Relaxed structures from a DFT study of these cases:
- bis(ethylcyclopentadienyl)ruthenium adsorbed on a full inhibitor layer of (dimethylamino)dimethyl(octyl)silane (bound by SiMe2(nOct)(NMe2) + H* → SiC10H23* + C2H7N; 2.8 per nm²) on amorphous SiO2 with 4.1 OH per nm²
- the reaction O-[C10H23Si]* + Ru(EtCp)2 → O-Ru(EtCp)* + [C10H23Si]EtCp (Ru(EtCp)2 = bis(ethylcyclopentadienyl)ruthenium) at a full inhibitor layer of (dimethylamino)dimethyl(octyl)silane (bound by SiMe2(nOct)(NMe2) + H* → SiC10H23* + C2H7N; 2.8 per nm²) on amorphous SiO2 with 4.1 OH per nm²
- the reaction O-H* + Ru(EtCp)2 → O-Ru(EtCp)* + EtCpH (Ru(EtCp)2 = bis(ethylcyclopentadienyl)ruthenium) at a full inhibitor layer of (dimethylamino)dimethyl(octyl)silane (bound by SiMe2(nOct)(NMe2) + H* → SiC10H23* + C2H7N; 2.8 per nm²) on amorphous SiO2 with 4.1 OH per nm²
- bis(ethylcyclopentadienyl)ruthenium adsorbed on a full inhibitor layer of (dimethylamino)dimethyl(octyl)silane (bound by SiMe2(nOct)(NMe2) + H* → SiC10H23* + C2H7N; 2.8 per nm²), less one molecule per cell, on amorphous SiO2 with 4.1 OH per nm²
- the reaction O-H* + Ru(EtCp)2 → O-Ru(EtCp)* + EtCpH (Ru(EtCp)2 = bis(ethylcyclopentadienyl)ruthenium) at a full inhibitor layer of (dimethylamino)dimethyl(octyl)silane (bound by SiMe2(nOct)(NMe2) + H* → SiC10H23* + C2H7N; 2.8 per nm²), less one molecule per cell, on amorphous SiO2 with 4.1 OH per nm²
- the reaction O-[C10H23Si]* + Ru(EtCp)2 → O-Ru(EtCp)* + [C10H23Si]EtCp (Ru(EtCp)2 = bis(ethylcyclopentadienyl)ruthenium) at a full inhibitor layer of (dimethylamino)dimethyl(octyl)silane (bound by SiMe2(nOct)(NMe2) + H* → SiC10H23* + C2H7N; 2.8 per nm²), less one molecule per cell, on amorphous SiO2 with 4.1 OH per nm²

They can include metastable forms and reference structures, such as a clean host or a free molecule. Learned potentials proposed many of the starting structures, and made any amorphous part.

A slab (C44H96O60RuSi32), relaxed in r2SCAN+rVV10 with the first 34 atoms held:
233
Lattice="12.0481 0 0 -0.1842 12.0409 0 0 0 32.5" pbc="T T F"
H 6.495 8.504 6
H 1.397 2.37 6.221
H 5.891 4.253 6.189
H 11.44 11.547 6.236
O 0.269 11.591 6.618
O 0.771 2.226 6.933
O 8.161 3.645 7.092
H 10.633 4.226 7.212
Si 6.606 3.958 7.436
Si 6.571 8.685 7.449
Si 0.771 0.764 7.654
O 7.192 10.182 7.744
H 2.94 4.14 7.884
Si 9.444 3.98 8.027
O 5.941 2.668 8.148
O 7.549 7.546 8.092
O 5.076 8.57 8.086
O 2.237 0.405 8.21
O 6.488 5.182 8.481
O 9.145 0.083 8.704
O 11.695 0.874 8.784
O 9.067 5.368 8.81
O 3.884 10.753 8.875
O 9.703 2.679 8.951
Si 7.654 6.183 8.968
Si 7.948 10.878 9.001
Si 3.326 0.06 9.347
Si 10.2 1.178 9.301
Si 4.285 9.267 9.312
O 8.806 9.659 9.647
O 2.968 8.441 9.835
O 6.863 11.426 10.101
O 5.329 9.28 10.562
O 2.308 11.819 10.685
Si 3.014 4.298 9.33
O 3.031 5.894 9.453
O 4.474 1.161 9.661
Si 5.365 2.513 9.669
O 4.379 3.74 9.991
O 1.797 3.615 10.157
O 7.307 6.438 10.53
Si 2.859 7.018 10.568
O 6.526 2.624 10.816
O 10.323 1.088 10.905
Si 9.203 9.459 11.207
O 1.415 6.786 11.266
O 10.698 9.977 11.442
O 11.72 3.257 11.548
O 4.139 7.028 11.579
Si 1.286 3.32 11.669
O 9.003 7.949 11.72
Si 7.107 11.459 11.712
O 9.036 3.157 11.808
Si 10.451 2.341 11.935
Si 4.962 8.403 11.911
Si 7.597 2.426 12.019
Si 7.655 7.079 11.968
Si 1.99 0.302 12.123
O 7.916 0.847 12.083
O 8.193 10.348 12.09
O 1.963 1.934 12.211
O 0.3 11.835 12.303
O 6.404 7.994 12.512
O 1.665 4.578 12.651
Si 1.148 6.127 12.728
Si 11.429 10.595 12.739
O 5.87 11.239 12.737
O 3.951 9.253 12.843
O 7.934 5.998 13.124
O 11.67 6.197 13.276
O 0.304 9.374 13.262
O 2.713 11.624 13.262
O 10.743 1.804 13.421
O 7.106 2.762 13.539
O 1.936 7.163 13.721
O 10.356 11.211 13.797
Si 3.334 10.282 13.932
Si 1.147 8.477 14.315
Si 5.943 11.215 14.388
Si 10.31 0.65 14.466
Si 8.288 6.208 14.707
O 8.774 1.005 14.845
Si 7.376 1.799 14.833
Si 11.229 6.573 14.821
O 9.688 7.026 14.804
H 7.184 9.383 14.849
O 6.224 0.685 14.93
O 2.274 9.484 14.877
O 4.518 10.699 14.925
O 7.16 10.34 14.976
H 4.211 5.816 15.248
O 0.062 7.864 15.342
O 8.572 4.817 15.449
O 7.128 7.104 15.402
H 5.43 4.579 15.543
O 11.201 0.726 15.794
H 7.903 4.213 15.808
O 11.559 5.333 15.764
C 4.892 5.412 16.003
H 10.611 9.64 16.085
O 7.22 2.714 16.185
H 2.026 3.653 16.153
H 4.377 8.544 16.235
H 0.636 2.588 16.372
Si 6.044 6.745 16.622
H 1.34 10.969 16.621
H 6.466 2.5 16.739
H 9.171 10.414 16.742
C 1.223 3.379 16.843
H 4.28 5.007 16.816
C 10.234 10.229 16.921
C 5.086 8.281 17.02
Si 0.152 4.854 17.209
H 5.73 9.148 17.186
Si 11.156 11.825 17.163
H 1.596 0.533 17.305
H 2.101 6.32 17.323
C 0.938 11.592 17.428
H 1.683 2.969 17.747
H 8.919 7.14 17.778
H 10.317 9.61 17.819
H 10.132 3.69 17.867
H 0.699 7.185 17.903
H 4.511 8.113 17.934
C 1.205 6.215 17.95
H 7.424 5.224 18.053
C 6.997 6.23 18.15
C 10.776 4.443 18.329
H 3.276 10.214 18.274
H 9.5 0.881 18.38
H 7.734 8.259 18.394
H 10.17 5.337 18.491
C 8.102 7.231 18.506
C 10.565 0.718 18.571
H 11.026 1.693 18.73
H 3.285 11.906 18.721
C 1.337 11.004 18.782
H 0.909 9.999 18.9
H 6.271 6.176 18.972
C 2.847 10.933 18.982
H 3.728 6.146 19.195
H 11.1 4.074 19.307
C 1.616 5.893 19.395
H 10.645 7.741 19.428
H 10.656 0.163 19.509
H 1.734 4.809 19.532
H 2.885 7.626 19.608
H 0.905 11.609 19.589
C 2.923 6.551 19.823
C 8.661 7.083 19.92
H 9.558 9.03 19.905
H 5.156 9.657 20.012
H 8.947 6.04 20.105
H 0.808 6.188 20.077
C 9.855 8 20.147
H 0.722 1.988 20.161
H 5.227 11.396 20.217
H 9.162 3.172 20.351
C 3.248 10.578 20.407
H 7.869 7.311 20.644
C 4.755 10.487 20.61
H 2.782 9.628 20.701
H 5.325 5.785 21.018
H 0.372 8.566 20.972
H 8.961 0.583 21.066
H 2.84 11.336 21.089
C 0.717 2.036 21.24
H 5.078 7.506 21.24
C 3.271 6.324 21.291
H 11.346 9.914 21.287
C 9.158 2.79 21.361
H 0.85 4.231 21.647
H 2.994 5.3 21.575
C 4.75 6.521 21.596
C 10.439 7.987 21.553
C 9.051 1.42 21.741
C 11.641 8.923 21.659
H 7.041 9.341 21.72
H 10.743 6.967 21.825
H 7.14 11.086 21.84
H 0.404 11.923 21.847
H 2.665 6.99 21.921
C 0.792 3.224 22.029
C 0.645 0.923 22.129
C 5.153 10.312 22.068
H 9.662 8.282 22.268
C 6.658 10.206 22.277
Ru 10.957 2.213 22.462
H 4.664 9.419 22.48
C 9.254 3.566 22.556
H 9.341 4.643 22.608
H 4.769 11.16 22.648
H 7.062 5.563 22.744
H 7.031 7.304 22.932
H 1.116 9.651 22.982
C 5.101 6.365 23.069
C 0.186 9.075 23.056
C 9.079 1.352 23.166
C 6.604 6.373 23.322
C 0.772 2.855 23.413
H 4.68 5.422 23.442
H 0.47 8.089 23.442
C 0.679 1.427 23.465
H 1.13 5.659 23.525
C 9.206 2.682 23.683
H 4.621 7.162 23.651
C 7.043 10.092 23.745
H 10.966 10.733 23.655
H 9.013 0.449 23.753
H 11.509 5.248 23.924
H 8.122 9.982 23.876
C 11.296 9.763 24.043
H 6.562 9.228 24.211
H 10.406 9.162 24.237
C 0.49 5.212 24.289
H 6.727 10.98 24.298
H 0.655 0.831 24.366
C 0.91 3.777 24.585
C 6.966 6.222 24.792
H 1.956 3.771 24.915
H 8.048 6.22 24.943
H 11.787 9.936 25.003
C 9.212 3.085 25.124
H 9.833 3.98 25.238
H 6.573 5.286 25.196
H 0.562 5.833 25.184
H 0.328 3.379 25.421
H 8.197 3.388 25.41
H 6.549 7.038 25.388
H 10.684 1.639 25.779
H 9.019 1.132 26.054
C 9.692 1.991 26.069
H 9.739 2.356 27.096

A slab (C44H96O60RuSi32), relaxed in r2SCAN+rVV10 with the first 34 atoms held:
233
Lattice="12.0481 0 0 -0.1842 12.0409 0 0 0 32.5" pbc="T T F"
H 6.495 8.504 6
H 1.397 2.37 6.221
H 5.891 4.253 6.189
H 11.44 11.547 6.236
O 0.269 11.591 6.618
O 0.771 2.226 6.933
O 8.161 3.645 7.092
H 10.633 4.226 7.212
Si 6.606 3.958 7.436
Si 6.571 8.685 7.449
Si 0.771 0.764 7.654
O 7.192 10.182 7.744
H 2.94 4.14 7.884
Si 9.444 3.98 8.027
O 5.941 2.668 8.148
O 7.549 7.546 8.092
O 5.076 8.57 8.086
O 2.237 0.405 8.21
O 6.488 5.182 8.481
O 9.145 0.083 8.704
O 11.695 0.874 8.784
O 9.067 5.368 8.81
O 3.884 10.753 8.875
O 9.703 2.679 8.951
Si 7.654 6.183 8.968
Si 7.948 10.878 9.001
Si 3.326 0.06 9.347
Si 10.2 1.178 9.301
Si 4.285 9.267 9.312
O 8.806 9.659 9.647
O 2.968 8.441 9.835
O 6.863 11.426 10.101
O 5.329 9.28 10.562
O 2.308 11.819 10.685
Si 3.014 4.294 9.329
O 3.041 5.891 9.444
O 4.476 1.159 9.661
Si 5.365 2.512 9.667
O 4.376 3.735 9.994
O 1.794 3.612 10.155
O 7.303 6.441 10.526
Si 2.866 7.014 10.558
O 6.533 2.627 10.804
O 10.326 1.09 10.908
O 1.417 6.779 11.244
Si 9.202 9.461 11.208
O 10.695 9.98 11.452
O 11.723 3.252 11.563
O 4.145 7.023 11.571
Si 1.289 3.314 11.67
O 9.004 7.95 11.717
Si 7.103 11.46 11.713
O 9.037 3.153 11.824
Si 10.452 2.336 11.949
Si 4.965 8.398 11.91
Si 7.592 2.428 12.016
Si 7.657 7.077 11.963
Si 1.992 0.294 12.127
O 7.911 0.849 12.079
O 8.187 10.347 12.091
O 1.963 1.927 12.213
O 0.305 11.821 12.319
O 6.407 7.988 12.512
O 1.678 4.578 12.643
Si 1.157 6.127 12.708
O 5.865 11.241 12.739
O 3.955 9.244 12.845
Si 11.417 10.594 12.757
O 7.947 5.983 13.103
O 11.679 6.198 13.248
O 0.265 9.363 13.306
O 2.719 11.615 13.262
O 10.742 1.802 13.44
O 7.07 2.768 13.523
O 1.947 7.167 13.696
O 10.34 11.223 13.802
Si 3.333 10.27 13.934
Si 1.146 8.459 14.324
Si 5.931 11.226 14.39
Si 10.274 0.653 14.48
Si 8.309 6.18 14.685
O 8.732 1.015 14.816
Si 7.339 1.812 14.824
Si 11.241 6.537 14.803
O 9.705 7.006 14.785
H 7.203 9.415 14.831
O 6.185 0.699 14.928
O 2.269 9.477 14.877
O 4.515 10.687 14.93
O 7.159 10.367 14.982
H 4.217 5.768 15.117
H 2.067 3.725 15.31
H 5.501 4.576 15.278
O 8.6 4.779 15.404
O 7.145 7.063 15.386
O 0.099 7.796 15.359
H 0.853 2.482 15.653
O 11.533 5.267 15.712
O 11.104 0.718 15.848
H 7.933 4.19 15.793
C 4.924 5.325 15.826
H 10.699 9.583 15.88
C 1.459 3.274 16.099
H 4.368 8.437 16.138
O 7.204 2.725 16.177
H 1.42 11.394 16.469
H 4.339 4.804 16.59
Si 6.026 6.65 16.553
H 6.414 2.577 16.702
H 9.252 10.215 16.655
H 2.142 2.806 16.814
C 10.332 10.08 16.774
Si 0.386 4.566 16.902
C 5.056 8.181 16.945
H 2.301 6.091 17.061
H 5.71 9.042 17.102
Si 11.128 11.719 17.138
C 0.925 11.671 17.407
H 8.917 6.831 17.548
H 1.416 0.667 17.6
H 10.562 3.137 17.607
H 10.488 9.398 17.615
C 1.487 5.825 17.748
H 4.457 8.041 17.849
H 3.479 10.685 17.919
H 7.275 5.023 17.973
H 0.954 6.76 17.956
C 11.202 3.87 18.105
C 6.965 6.071 18.073
H 1.22 9.722 18.295
H 9.376 0.497 18.428
C 8.195 6.936 18.367
H 7.918 7.999 18.378
H 10.562 4.681 18.461
C 1.422 10.773 18.54
C 10.438 0.336 18.641
H 4.07 5.861 18.705
C 2.912 10.943 18.823
H 2.24 4.15 18.904
H 6.281 6.102 18.931
H 10.85 1.258 19.046
H 11.659 3.4 18.98
C 2.058 5.223 19.041
H 10.794 7.296 18.965
H 3.12 12.002 19.025
H 5.41 9.83 19.302
H 10.318 11.621 19.43
C 3.346 5.876 19.527
H 0.86 10.98 19.46
H 5.21 3.77 19.737
H 9.126 5.521 19.696
C 8.895 6.593 19.677
H 3.151 6.933 19.74
H 1.295 5.294 19.825
H 3.093 9.057 19.831
C 10.175 7.398 19.867
H 9.924 8.465 19.937
H 0.953 1.591 19.961
C 3.394 10.1 19.994
H 3.614 3.165 20.16
C 4.9 10.152 20.217
H 9.412 2.791 20.29
H 0.769 7.799 20.266
H 5.211 11.189 20.389
C 4.444 3.781 20.524
H 8.215 6.766 20.52
H 7.335 8.911 20.626
H 6.119 1.571 20.831
C 3.972 5.213 20.752
H 2.879 10.42 20.91
C 1.01 1.684 21.035
H 11.276 5.933 20.995
H 4.825 5.815 21.092
C 11.003 6.995 21.078
H 9.236 0.27 21.207
H 4.464 1.135 21.236
C 0.222 7.832 21.217
H 5.002 8.255 21.222
C 9.467 2.488 21.325
H 1.256 3.887 21.357
H -0.055 8.885 21.368
C 5.36 9.282 21.378
C 5.35 1.666 21.607
H 3.255 5.222 21.582
C 6.872 9.256 21.559
H 7.237 10.278 21.718
H 0.651 11.604 21.733
C 9.379 1.15 21.814
C 1.174 2.895 21.773
C 4.995 3.135 21.788
C 0.952 0.609 21.973
H 10.39 7.082 21.983
H 5.877 3.687 22.137
H 1.417 6.335 22.184
C 1.149 7.386 22.343
H 2.086 7.95 22.281
H 4.886 9.628 22.306
Ru 11.332 1.97 22.354
C 9.636 3.355 22.446
H 9.727 4.43 22.408
H 4.241 3.22 22.582
H 6.923 7.349 22.59
C 7.309 8.365 22.714
H 9.611 10.493 22.687
H 5.917 12.01 22.744
H 8.396 8.301 22.79
C 5.837 1.019 22.894
C 9.498 1.174 23.24
C 1.223 2.582 23.169
C 1.088 1.16 23.284
H 6.724 1.533 23.274
C 9.652 2.547 23.623
H 11.02 11.003 23.612
H 5.064 1.062 23.666
C 0.549 7.551 23.734
H 6.93 8.745 23.666
C 9.95 10.801 23.679
H 11.711 6.926 23.868
H 0.25 8.588 23.908
H 0.992 4.515 23.995
C 9.391 0.001 24.162
H 1.092 0.598 24.205
C 1.469 3.568 24.266
H 2.546 3.776 24.316
H 8.144 11.798 24.294
H 9.793 9.961 24.358
H 1.265 7.275 24.51
H 9.746 2.904 24.638
H 9.763 0.293 25.148
H 11.969 2.875 25.608
C 0.986 3.114 25.637
H 1.52 2.223 25.971
H 1.145 3.893 26.383

A slab (C30H78O60Si32), relaxed in r2SCAN+rVV10 with the first 34 atoms held:
200
Lattice="12.0481 0 0 -0.1842 12.0409 0 0 0 32.5" pbc="T T F"
H 6.495 8.504 6
H 1.397 2.37 6.221
H 5.891 4.253 6.189
H 11.44 11.547 6.236
O 0.269 11.591 6.618
O 0.771 2.226 6.933
O 8.161 3.645 7.092
H 10.633 4.226 7.212
Si 6.606 3.958 7.436
Si 6.571 8.685 7.449
Si 0.771 0.764 7.654
O 7.192 10.182 7.744
H 2.94 4.14 7.884
Si 9.444 3.98 8.027
O 5.941 2.668 8.148
O 7.549 7.546 8.092
O 5.076 8.57 8.086
O 2.237 0.405 8.21
O 6.488 5.182 8.481
O 9.145 0.083 8.704
O 11.695 0.874 8.784
O 9.067 5.368 8.81
O 3.884 10.753 8.875
O 9.703 2.679 8.951
Si 7.654 6.183 8.968
Si 7.948 10.878 9.001
Si 3.326 0.06 9.347
Si 10.2 1.178 9.301
Si 4.285 9.267 9.312
O 8.806 9.659 9.647
O 2.968 8.441 9.835
O 6.863 11.426 10.101
O 5.329 9.28 10.562
O 2.308 11.819 10.685
Si 3.01 4.292 9.33
O 3.027 5.889 9.45
O 4.475 1.16 9.662
Si 5.364 2.513 9.667
O 4.374 3.736 9.994
O 1.791 3.603 10.153
O 7.298 6.447 10.521
Si 2.861 7.016 10.562
O 6.534 2.631 10.801
O 10.328 1.092 10.909
Si 9.199 9.465 11.21
O 1.415 6.789 11.257
O 10.689 9.991 11.46
O 11.725 3.249 11.576
O 4.143 7.022 11.572
Si 1.293 3.312 11.671
O 9.005 7.952 11.716
Si 7.101 11.463 11.712
O 9.039 3.151 11.833
Si 4.968 8.395 11.909
Si 10.453 2.332 11.958
Si 7.591 2.43 12.016
Si 7.661 7.075 11.957
Si 1.993 0.294 12.128
O 7.91 0.851 12.077
O 8.18 10.346 12.093
O 1.969 1.926 12.216
O 0.306 11.824 12.324
O 6.41 7.983 12.513
O 1.69 4.58 12.636
Si 1.161 6.125 12.717
O 5.859 11.248 12.734
O 3.958 9.24 12.847
Si 11.416 10.6 12.764
O 7.962 5.963 13.074
O 11.688 6.177 13.272
O 0.263 9.364 13.306
O 2.72 11.611 13.262
O 10.743 1.799 13.451
O 7.057 2.77 13.519
O 1.944 7.166 13.709
O 10.347 11.227 13.819
Si 3.334 10.267 13.934
Si 1.141 8.462 14.328
Si 5.926 11.238 14.385
Si 10.265 0.657 14.496
Si 8.317 6.141 14.658
O 8.718 1.021 14.81
Si 7.328 1.818 14.822
Si 11.239 6.535 14.82
O 9.699 6.992 14.776
H 7.251 9.455 14.762
O 6.168 0.711 14.926
O 2.269 9.476 14.878
O 4.516 10.688 14.928
O 7.164 10.392 14.975
H 2.076 3.792 15.173
H 4.175 5.706 15.181
H 5.468 4.523 15.324
O 7.132 6.996 15.35
O 8.626 4.734 15.357
O 0.092 7.802 15.364
H 0.872 2.532 15.482
H 7.964 4.166 15.785
O 11.518 5.286 15.76
H 10.631 9.665 15.848
O 11.064 0.73 15.883
C 4.905 5.281 15.876
C 1.49 3.3 15.954
H 4.321 8.353 16.099
O 7.201 2.722 16.185
H 1.384 11.437 16.342
Si 6.026 6.624 16.538
H 2.193 2.793 16.621
H 6.374 2.63 16.663
H 4.347 4.778 16.671
C 10.366 10.089 16.813
H 9.276 10.192 16.837
Si 0.435 4.533 16.866
C 5.074 8.179 16.869
H 5.738 9.046 16.875
H 2.279 6.15 17.03
Si 11.155 11.735 17.165
C 0.967 11.73 17.313
H 1.427 0.745 17.435
H 8.962 6.734 17.441
H 3.575 10.789 17.523
H 10.645 3.06 17.584
H 10.648 9.362 17.578
C 1.529 5.775 17.739
H 4.556 8.145 17.829
H 7.263 5.033 18.015
H 0.948 6.652 18.047
C 11.335 3.74 18.088
C 6.993 6.096 18.059
H 8.021 8.004 18.183
C 8.26 6.935 18.258
H 1.42 9.841 18.275
C 1.626 10.909 18.423
H 3.514 0.171 18.516
H 9.479 0.615 18.498
C 3.136 11.132 18.468
H 10.745 4.507 18.597
C 10.514 0.332 18.712
H 2.621 4.158 18.678
H 4.084 6.162 18.688
H 5.764 10.305 18.674
H 11.882 3.178 18.849
H 10.879 7.26 18.79
H 6.342 6.204 18.935
C 2.228 5.145 18.952
H 11.007 1.186 19.172
H 5.263 4.05 19.436
H 1.191 11.172 19.396
H 10.295 11.564 19.448
C 3.37 5.992 19.5
C 8.971 6.678 19.58
H 3.643 9.375 19.611
C 3.846 10.454 19.633
C 5.352 10.688 19.614
H 5.548 11.768 19.609
H 1.495 4.963 19.748
H 9.17 5.603 19.68
C 10.274 7.458 19.686
H 10.049 8.532 19.662
H 2.985 6.98 19.776
H 7.97 9.705 19.79
H 0.865 7.927 20.067
H 6.717 2.106 20.273
H 3.942 3.263 20.284
C 4.731 4.014 20.397
H 8.309 6.942 20.414
H 7.842 11.283 20.532
H 3.43 10.82 20.581
C 4.112 5.38 20.685
C 7.608 10.223 20.687
H 5.854 8.985 20.836
C 6.096 10.055 20.782
H 11.404 6.096 20.913
C 11.106 7.153 20.923
H 4.905 6.07 20.998
C 0.302 8.031 21.002
H -0.007 9.084 21.049
H 5.414 1.449 21.244
C 6.247 2.161 21.263
C 5.699 3.565 21.482
H 6.533 4.276 21.537
H 3.435 5.292 21.543
H 5.74 10.495 21.723
H 10.487 7.291 21.816
H 9.427 9.804 21.815
C 8.343 9.709 21.916
H 1.546 6.68 22.127
H 2.134 8.329 22.081
H 8.119 8.653 22.093
H 7.609 0.729 22.176
C 1.224 7.727 22.18
C 7.253 1.749 22.33
H 8.123 2.411 22.322
H 5.196 3.61 22.457
H 8.043 10.261 22.811
H 6.804 1.8 23.325
C 0.584 7.997 23.536
H 0.222 9.026 23.595
H 11.783 7.336 23.719
H 1.297 7.848 24.349
